DFT results

rhombohedral Na₄GaRh₃S₈ (space group No. 166)
functional: DFT-HSE06
theoretical energy band gap: 2.13 eV

orthorhombic BaCaZnF₆ (space group No. 74)
functional: DFT-HSE06
theoretical energy band gap: 7.14 eV